First-principles data

compound	case	theory	remark	ε<sub>∞</sub> (mean)
tetragonal P42/nmc Hf<sub>0.5</sub>Zr<sub>0.5</sub>O<sub>2</sub> with C occupying 3.12% of anion sites and compensating V_O on 3.12% of O sites	0 GPa, Hf<sub>16</sub>Zr<sub>16</sub>C<sub>2</sub>O<sub>60</sub> quasirandom supercell, single configuration	r²SCAN	not checked against measurements; the tetragonal cell is distorted, and is tetragonal only on average	5.16